First-principles data

At the PET-OMat-S (machine-learned potential) level, lead incorporated on the antimony sublattice in half-Heusler ScNiSb (site fraction 1/8) shows a substitution energy of 1.3 eV.

At the GGA-PBEsol level, tantalum incorporated on the titanium sublattice (site 1 of 2) in TiSiC₂ (space group P3m1, no. 156) (site fraction 1/8) (remark: doubtful: it includes the strain energy of another functional's geometry) shows a substitution energy of 0.5 eV.

At the PET-OMat-S (machine-learned potential) level, aluminum incorporated on the mercury sublattice in HgZn₂SeTe₂ (space group Cm, no. 8) (1 in every 4, with +4.5% equibiaxial strain parallel to (10-10) in the ordered crystal's frame) shows a substitution energy of -0.6 eV.

According to AM05, tin incorporated on the phosphorus sublattice in hexagonal lithium phosphide (doped at 1 in 18, biaxially strained by +2% in the (0001) plane) (remark: doubtful: it includes the strain energy of another functional's geometry) has a substitution energy of 2.2 eV.